| formula | system | method | remark | nuclear quadrupole coupling constant C_Q of ¹⁷O [MHz] |
|---|---|---|---|---|
| InGaZnO4 (amorphous) | O atom (bonded to 2 In, 1 Ga and 1 Zn; 2.45 Å from the defect) at an O vacancy holding one H (charge -1; as H on metal; the missing O was bonded to 2 In, 1 Ga and 1 Zn; nearest metals In at 2.1 Å, Ga at 2.1 Å, Zn at 2.2 Å, In at 2.3 Å and Zn at 3.3 Å) | LAK on r2SCAN geometries | such values missed their lab check; a learned potential made the glass; it may ionize in a larger cell; metals trap two of the electrons, and in HSE06 such forms are almost never as stable as charge +1 | 2.16 |